1. In5ZnZr6 (Cmmm, orthorhombic): r2SCAN bare Drude plasma energy 4.46 eV, smallest principal value of unscreened ħω_p 3.24 eV, energy of the lowest plasmon mode 14.31 eV, solar absorptance α_s (opaque) 47 %, daylight transmittance of a 10 nm film 30 %, hyperbolic spectral bandwidth Δ(ħω) 0.00 eV